At the r2SCAN+rVV10 level, OSiYb3 in Pnma, #62 shows a density of 9.49 g/cm³, an energy above competing phases of -15 meV/atom, a cohesive energy of 4.57 eV/atom and a states at Fermi level of 0.38 per eV per atom.
At the r²SCAN level, Cu2O3Si in P222_1, #17 shows a shear modulus of 16 GPa and a Young's modulus of 41 GPa.
According to r2SCAN+rVV10, Mg8STe7 in P-43m, #215 has a volume of 32 Å³ per atom.
At the r²SCAN level, Fe13Nb8Si3 in P-3m1, #164 shows a volume of 13 Å³ per atom.
At the r²SCAN level, Ag2BeGeSe4 in I-4, #82 shows a computed band gap of 1.1 eV.
At the r²SCAN level, STaW in P4/nmm, #129 shows a magnetic moment of 0.0 μB per atom.
According to r2SCAN, over all directions, Ga2Se5 in C2/m, #12 has an electron effective mass of 0.24 electron masses.
According to r²SCAN, O14Ru4Ta3 in P4_2/mnm, #136 has a shear modulus of 96 GPa and a Young's modulus of 255 GPa.
According to the study of adsorption in BEEF-vdW (on RPBE's structures), the (001) surface of Zr28Ti8In8Pb5SnC20Bi6Te in Cm (slab: large) has a spread of the adsorption energy of H over BEEF-vdW's ensemble of 0.06 eV, a spread of the adsorption energy of OH over BEEF-vdW's ensemble of 0.16 eV and a spread of the adsorption energy of H less that of OH over BEEF-vdW's ensemble of 0.12 eV.
According to r²SCAN, the (10-10) surface of MnGe in P63/mmc has a surface energy of 1.2 J/m².
At the r²SCAN level, a (310)-oriented surface of Ag3S4Ta in P-43m, #215 (remark: may be polar) shows a surface energy of 0.5 J/m².
According to the study of adsorption in HSE06 (starting from r2SCAN's structures), a (10-14)-oriented surface of As2BaTh in R-3m, #166 (slab: large) has an adsorption energy of CO by HSE06 of -0.46 eV.
At the HSE level, Bi2CdO6 in P-31m, #162 shows a computed least direct gap of 1.61 eV.
According to r²SCAN, AlCaY in P6_3/mmc, #194 has a formation energy of -0.3 eV per atom.
According to r2SCAN+rVV10, MgCdSiS4 in I-4 has a bulk modulus of 41 GPa.
According to r2SCAN+rVV10, AsIn3S3 in R-3m, #166 has a volume of 24 Å³ per atom.